Computed values

AlInS2 in C2/c, no. 15 by GGA-PBEsol (remark: without LO-TO splitting) => highest optical phonon frequency at Γ 493 cm⁻¹